DFT results

r2SCAN meta-GGA gives a palladium-on-silver substitution (Pd_Ag) in Cr2AgSe4 in No. 141 (1 in 4) an electronic density of states near the Fermi level (within about 0.4 eV) of 0.368 states/eV per atom, a spin polarization P close to the Fermi level of 31.52 %, a total spin moment m_s of the cell of 21.07 Bohr magnetons and a maximum local spin moment of 3.117 Bohr magnetons.

DFT-LDA gives a neutral vacant gallium site (Va_Ga) in Sc4RuCu2Ga in No. 166 (32-atom cell) an electronic density of states near the Fermi level (within about 0.4 eV) of 0.715 states/eV per atom.